The (100) face of PtAu₃ [#139] (8.2 Å slab) was studied in HSE, where its work function equals 5.24 eV.